formula; system; functional; remark; +1/0 ionization level above the VBM of bixbyite In2O3 [eV]
O vacancy near the interface of amorphous Al2O3 on bixbyite In2O3(001); 0.1 Å into the a-Al2O3 from interface 1; DFT-r2SCAN; "one site in one model; one charge is only metastable; includes a wider rearrangement of the stack; the same calculation in HSE06 missed its lab check"; 1.85